When Cd1 Mg1 Pb1 Te4 Zn1 (space group No. 10) is calculated with DFT (PBEsol), the ΔE_f is -0.35 eV per atom. When K2S (space group Fm-3m) is calculated with PET-OMAD-S (machine-learned potential), the ΔE_f is -1.09 eV per atom. When it is measured, the formation enthalpy is -380.7 kJ/mol (298 K). When Au3 Zn1 (space group No. 221) is calculated with rMS-RPBEl, the ΔE_f is -0.15 eV per atom. When Au1 Ga1 Se2 (space group No. 122) is calculated with SCAN, the ΔE_f is -0.34 eV per atom. When ZnGa2Se4 (space group P-42m) is calculated with DFT (r2SCAN), the ΔE_f is -0.76 eV per atom. When As2 Mg1 (space group No. 98) is calculated with WC (remark: doubtful: it includes the strain energy of another functional's geometry), the ΔE_f is -0.31 eV per atom. When Cd4 Hg1 S3 Se2 (space group No. 44) is calculated with PET-OMat-S+D3(BJ) (machine-learned potential), the ΔE_f is -0.53 eV per atom. When Ga2 Ni3 Zn1 (space group No. 164) is calculated with SevenNet-0 (machine-learned potential), the ΔE_f is -0.35 eV per atom. We ran DFT (r2SCAN) on Ge2 Hf1 Pt4 Y1 (space group No. 187) and found that its ΔE_f is -0.99 eV per atom. We ran hybrid DFT (HSE06) on Ga1 N1 Sc3 (space group No. 221) (remark: doubtful: it includes the strain energy of another functional's geometry) and found that its ΔE_f is -1.26 eV per atom. When Br2 Cl3 Fr2 Na3 (space group No. 8) is calculated with DFT (PBEsol), the ΔE_f is -1.79 eV per atom. We ran PET-OMAD-S (machine-learned potential) on ordered NbAs₀.₅P₀.₅ (space group No. 26) and found that its ΔE_f is -0.78 eV per atom. We ran hybrid DFT (HSE06) on Al2 In1 N5 Sc2 (space group No. 12) and found that its ΔE_f is -1.19 eV per atom. When C4 Hf1 Si1 Zr2 (space group No. 156) is calculated with DFT (r2SCAN), the ΔE_f is -0.27 eV per atom. We ran DFT (PBEsol) on NaAuTe (space group F-43m) and found that its ΔE_f is -0.44 eV per atom. When Br2 Ca1 Hg1 (space group No. 166) is calculated with DFT (PBEsol), the ΔE_f is -1.54 eV per atom.